First-principles data

PBEsol predicts that Cu3Ti (Pmmn, orthorhombic) has a volume per atom of 12 Å^3/atom. TASK predicts that HgS2Sn (R3m, rhombohedral) (remark: doubtful) has a conduction-band effective mass of 0.24 m0. optB88-vdW predicts that GeMgTe2 (R-3m, rhombohedral) has a C33 of 83.59 GPa, a C44 of 40.25 GPa, a Poisson's ratio (Hill) of 0.241, a v_L (polycrystal) of 4.213 km s⁻¹, a transverse acoustic velocity v_T in polycrystalline form of 2.461 km s⁻¹ and a Debye temperature from elastic constants of 267.6 K. r2SCAN gives AsP2SeY4 (P2/m, monoclinic) (biaxially strained by +0.75% in the (001) plane) a DOS within ~0.2 eV of E_F of 0.210 states/eV per atom, an E(ε) − E(0) of 1.367 meV per atom and a mean in-plane stress σ_∥ (positive = tensile) of 1.226 GPa. PET-MAD-S 1.6 (machine-learned potential) gives NiAs-type ScTe (P63/mmc, hexagonal) (under uniaxial strain of -1.5% in the [11-20] direction) (remark: without LO-TO splitting) an ω_max(Γ) of 221 cm⁻¹. PBEsol gives GeIr3 (I4/mcm, tetragonal) a DOS within ~0.4 eV of E_F of 0.623 states/eV per atom, an isotropic shear modulus μ (Hill approximation) of 124.5 GPa, an aggregate Young's modulus Y (VRH) of 329.7 GPa, a C11 of 489.9 GPa, a C12 of 210.1 GPa and a C13 of 227.4 GPa. PET-OMat-S (machine-learned potential) gives IMgNSr (P-6m2, hexagonal) a C44 of 14.47 GPa, a Poisson's ratio (Hill) of 0.316, a v_L (polycrystal) of 4.051 km s⁻¹, a transverse acoustic velocity v_T in polycrystalline form of 2.103 km s⁻¹ and a Debye temperature from elastic constants of 248.8 K. HSE06 predicts that Hf2NiS4 (Cm, monoclinic) has a theoretical band gap of 0.9 eV. SCAN+rVV10 gives C2Pd (Pa-3, cubic) (fixed PdN2 cell) a DOS within ~0.4 eV of E_F of 0.286 states/eV per atom. PET-OMat-S (machine-learned potential) gives Cu3PbSn2 (R32, rhombohedral) a bulk modulus B_0 of 66 GPa. PBEsol gives Mg2Pd2Sc (C2/m, monoclinic) (under uniaxial strain of +1.6% in the [001] direction) a min. optical phonon freq. at Γ (imag. as negative) of 83.94 cm⁻¹. optB88-vdW predicts that AgF6GaSn (P312, trigonal) (biaxially strained by -2% in the (11-20) plane) has a theoretical band gap of 2.6 eV.